With DFT (PBE), we obtain for Sn4CdZnMg2O12 (#6) (remark: doubtful: the cell and its end members may not have kept one structure) an energy relative to the composition-weighted average of MgZnSn2O6 and MgCdSn2O6 in their Pmc21 forms of 2.283 meV atom⁻¹.